DFT results

According to PET-OMat-S (machine-learned potential), the (100) surface of beta-Sn (space group I41/amd) (11.9 Å film) has a surface energy of 0.37 J/m2. As measured, Sn (I41/amd) has a mean surface energy of 0.685 J/m² (at the melting point).

At the PET-MAD-S 1.6+D3(BJ) (machine-learned potential) level, ordered Cd0.75Zn0.25Te0.25S0.75 (space group R3m, No. 160) shows a formation energy of -0.78 eV/atom.

At the r²SCAN level, ordered CdSe0.2Te0.8 (010) (space group R3m, No. 160) (9.3 Å slab) shows an ionization potential of 5.66 eV.

According to GGA-PBE, rutile MgF2 (101) (space group P4_2/mnm, No. 136) (5.2 Å slab) has a surface energy of 0.68 J/m2.